We ran transition-state theory on HSE06-D3(BJ)//r²SCAN+rVV10 on the etch step (*O)3TiF + HF(g) → (*O)2TiF2···*OH (HF adding across the Ti-O back bond; Ti in place of the reacting Si atom) on α-cristobalite SiO2(101) with 4.9 single silanols per nm² (1.63 nm² cell) (remark: r2SCAN+rVV10 missed its lab check on barriers) and found that its log10 of the reaction rate per free site in s⁻¹ from the gas phase at 1 Torr and 25 °C is 2.9, its log10 of the reaction rate per free site in s⁻¹ from the gas phase at 1 Torr and 250 °C is 2.7, its log10 of the reaction rate per free site in s⁻¹ from the gas phase at 1 Torr and 600 °C is 2.7, its log10 of the rate constant in s⁻¹ for reaction from the adsorbed state at 25 °C is 7.9, its log10 of the rate constant in s⁻¹ for reaction from the adsorbed state at 250 °C is 10.1 and its log10 of the rate constant in s⁻¹ for reaction from the adsorbed state at 600 °C is 11.2.

We ran transition-state theory on r²SCAN+rVV10 on the reaction SiHCl3(g) + H* → SiHCl2* + HCl(g) (exchange with a surface group; the two bonds swap partners) at a surface Ge atom on hydrogen-covered germanium (110) surface (1.36 nm² simulation cell) (remark: not checked against measurements) and found that its log10 of the reaction rate per free site in s⁻¹ from the gas at 1 Torr and 300 °C is -15.2, its log10 of the reaction rate per free site in s⁻¹ from the gas at 1 Torr and 400 °C is -12.6, its log10 of the reaction rate per free site in s⁻¹ from the gas at 1 Torr and 500 °C is -10.7, its log10 of the rate constant in s⁻¹ from the adsorbed state at 300 °C is -6.1, its log10 of the rate constant in s⁻¹ from the adsorbed state at 400 °C is -3.3 and its log10 of the rate constant in s⁻¹ from the adsorbed state at 500 °C is -1.2.

When the etch step (*Si)2(*SiH)SiF + H2O(g) → (*Si)2SiF(OH) + *SiH2 (H2O breaking the Si-Si dimer bond) on mono-H-terminated Si(100)-(2×1) (one H bonded to each dimer atom) (in-plane supercell area: 1.18 nm2) is calculated with transition-state theory on r²SCAN+rVV10 (remark: this method missed its lab check on barriers), the log10 of the reaction rate per free site (s⁻¹) from the gas at 1 Torr and 25 °C is -11.5, the log10 of the reaction rate per free site (s⁻¹) from the gas at 1 Torr and 250 °C is -5.6, the log10 of the reaction rate per free site (s⁻¹) from the gas at 1 Torr and 600 °C is -2.3, the log10 of the rate constant (s⁻¹) from the adsorbed state at 25 °C is -6.0 and the log10 of the rate constant (s⁻¹) from the adsorbed state at 250 °C is 1.5.

When the etch step (*Si)2(*SiH)GeH + HF(g) → (*Si)(*SiH)GeHF + *SiH (HF breaking the Ge-Si back bond) on H-terminated Si0.5Ge0.5(100)-(2×1) surface with one H per dimer atom (four-coordinate germanium site, initial bond distances 1.54 Å to hydrogen and 2.40, 2.41 and 2.44 Å to silicon, 1.22 nm² cell) is calculated with transition-state theory on ωB97M-V//r²SCAN+rVV10 with a CCSD(T) cluster correction (remark: r2SCAN+rVV10 missed its lab check on barriers; a lower path may exist; one random arrangement of the alloy), the log10 of the reaction rate per free site (s⁻¹) from the gas at 1 Torr and 25 °C is -30.0, the log10 of the reaction rate per free site (s⁻¹) from the gas at 1 Torr and 250 °C is -15.7, the log10 of the reaction rate per free site (s⁻¹) from the gas at 1 Torr and 600 °C is -8.0 and the log10 of the rate constant (s⁻¹) from the adsorbed state at 25 °C is -23.6.

We ran transition-state theory on RPBE//r²SCAN+rVV10 on the reaction H2O(g) → OH* + H* (dissociative adsorption; OH goes to the Si atom and H to the C atom) at an atom of a step's edge and a top atom bonded to it (bare C and bare Si) on otherwise H-terminated 4H-SiC(0001) with bilayer steps (2.62 nm² simulation cell) (remark: r2SCAN+rVV10 missed its lab check on barriers) and found that its log10 of the reaction rate per free site in s⁻¹ from the gas at 1 Torr and 1600 °C is 3.4, its log10 of the rate constant in s⁻¹ from the adsorbed state at 1100 °C is 12.1, its log10 of the rate constant in s⁻¹ from the adsorbed state at 1350 °C is 12.2 and its log10 of the rate constant in s⁻¹ from the adsorbed state at 1600 °C is 12.3.

When the reaction N-MoCl4* + NH3 → N-MoCl3(NH2)* + HCl (co-reactant's ligand exchange; following N-H* + MoCl5 → N-MoCl4* + HCl; the grafted Mo is bonded to one N of the surface; one surface proton has also moved) on NH2/NH-terminated β-Si3N4(0001) (6.0 NH2 nm⁻², 6.0 NH nm⁻²) (1.50 nm² simulation cell) is calculated with transition-state theory on RPBE//r²SCAN+rVV10 (remark: r2SCAN+rVV10 missed its lab check on barriers; the products lie above the transition state), the log10 of the reaction rate per free site in s⁻¹ from the gas at 1 Torr and 100 °C is -6.3, the log10 of the reaction rate per free site in s⁻¹ from the gas at 1 Torr and 200 °C is -4.3, the log10 of the reaction rate per free site in s⁻¹ from the gas at 1 Torr and 300 °C is -2.9, the log10 of the reaction rate per free site in s⁻¹ from the gas at 1 Torr and 400 °C is -1.9, the log10 of the rate constant in s⁻¹ from the adsorbed state at 100 °C is 0.5 and the log10 of the rate constant in s⁻¹ from the adsorbed state at 200 °C is 3.2.